Simulation summary

Within r2SCAN meta-GGA, an In atom (neighbours O at 2.00, 2.05 and 2.27 Å; H at 1.81 Å; nearest metal Zn at 3.25 Å; 1.81 Å from the defect) at an O vacancy holding two H (charge 0; as two H on metals; the missing O was bonded to 2 In and 1 Zn; nearest metals In at 2.0 Å, In at 2.1 Å, Zn at 2.2 Å, Ga at 2.9 Å and Zn at 3.3 Å) in InGaZnO$_4$ (amorphous, quench rate = 3 K/ps) (remark: not checked against measurements; a learned potential made the glass; with the core hole its sign may differ) is found to have an initial-state ΔBE(In 1s) vs. the In mean in the defect-free film of 0.70 eV and an initial-state ΔBE(In 1s) vs. the same atom without the defect of 0.76 eV.